r2SCAN meta-GGA gives Al3Ni2Cr (P4/mmm) (+1% (001) biaxial strain) (remark: not the ground state) a density of electronic states g(E) within roughly 0.4 eV on either side of the Fermi level of 0.457 states/eV per atom, a largest local spin magnetic moment μ_spin of 2.696 μ_B, an E_strained − E_unstrained of 1.291 meV atom⁻¹ and an average in-plane stress (σxx + σyy)/2 (tensile > 0) of 1.289 GPa.